DFT results

Compound, Space group, Method, Result
Rh2ThBa, "P-6m2, no. 187", r²SCAN, theoretical density 8.97 g/cc; energy above the convex hull of competing phases 130 meV/atom; E_coh per atom 5.25 eV per atom; electronic density of states at the Fermi level N(EF) 0.33 per eV per atom
CuThCsPo3, "Pnma, no. 62", r2SCAN+rVV10, theoretical density 7.89 g/cc; energy above the convex hull of competing phases 85 meV/atom; E_coh per atom 3.93 eV per atom
Al2MnB, "Pmmm, no. 47", r²SCAN, theoretical density 4.13 g/cc; energy above the convex hull of competing phases 26 meV/atom; E_coh per atom 4.38 eV per atom; electronic density of states at the Fermi level N(EF) 0.35 per eV per atom
Ga15Ir16Os16Ti16Ge, "I-42m, no. 121", r²SCAN, theoretical density 14.67 g/cc; energy above the convex hull of competing phases 10 meV/atom; E_coh per atom 6.42 eV per atom; electronic density of states at the Fermi level N(EF) 0.23 per eV per atom
Mo3WV4O22, "Cc, no. 9", r2SCAN+U, theoretical density 4.34 g/cc; energy above the convex hull of competing phases 22 meV/atom
Pd2NiTc3, "P21/m, no. 11", r²SCAN, theoretical density 11.37 g/cc; energy above the convex hull of competing phases 45 meV/atom; E_coh per atom 5.32 eV per atom; electronic density of states at the Fermi level N(EF) 0.75 per eV per atom
La3Ge5, "P-62m, no. 189", r²SCAN, theoretical density 6.50 g/cc; energy above the convex hull of competing phases 25 meV/atom; E_coh per atom 4.73 eV per atom; electronic density of states at the Fermi level N(EF) 0.47 per eV per atom
Ag3Ba4Si20, "Pm-3n, no. 223", r²SCAN, theoretical density 4.11 g/cc; energy above the convex hull of competing phases 12 meV/atom; E_coh per atom 4.30 eV per atom; electronic density of states at the Fermi level N(EF) 0.37 per eV per atom